Calculated properties

When Ga2AlBP4 in P3m1 (+3% biaxial strain in the (10-10) plane, other dimensions held) is calculated with GFN1-xTB (tight binding), the lowest optical phonon at the zone centre (negative if imaginary) is 65.83 cm⁻¹.